DFT results

| Compound | Symmetry | System | Theory | Remark | Result | experiment |
|---|---|---|---|---|---|---|
| kawazulite (Bi2Te2Se) | - | - | r2SCAN+D3(BJ) | - | calculated smallest direct gap 0.546 eV | band gap = 0.3 eV |
| Ba6SnO8 | No. 225 | - | B1WC | - | calculated smallest direct gap 2.941 eV | - |
| MgAgAlSe3 | No. 8 | -3% uniaxial strain along [010], other dimensions held | r2SCAN | - | calculated smallest direct gap 1.520 eV | - |
| C26H8F4N4S2 | No. 14 | at 0.5 GPa | HSE06+D3 | - | calculated smallest direct gap 0.771 eV; hole mass (harmonic mean over directions) 3.079 m_e | - |
| chalcopyrite CuAlS2 | No. 122 | +4.5% shear strain between [100] and [001] | HSE06 | - | calculated smallest direct gap 3.137 eV; hole mass (harmonic mean over directions) 0.778 m_e; energy relative to the unstrained cell 5.926 meV/atom; shear stress 2.257 GPa | unstrained CuAlS2 (I-42d): hole mass = 1.1 m_e (single crystal, heavy holes, topmost valence band V1, from exciton translation mass 1.0-1.3, exciton reflectivity analysis); unstrained CuAlS2 (chalcopyrite, I-42d): band gap = 3.5 eV |
| ordered GeSe0.25Te0.75 | No. 6 | at 4 GPa | evGW0@r2SCAN | doubtful: the gap is so narrow that the bands may be crossed or inverted | calculated smallest direct gap 0.231 eV | - |
| Bi2TeO6 | No. 64 | - | HSE06 | - | calculated smallest direct gap 2.562 eV; median energy of the optical transitions 7.892 eV | - |
| TiPt2S6 | No. 148 | - | HSE06+D3 | - | calculated smallest direct gap 1.920 eV; hole mass (harmonic mean over directions) 1.016 m_e | - |